[PBEsol] Sb1 Sc5 Sn2 in I4/mcm, No. 140, Sb_Sn⁰ center, simulation box of 32 atoms: electronic density of states near the Fermi level (within about 0.4 eV) = 1.139 states/eV per atom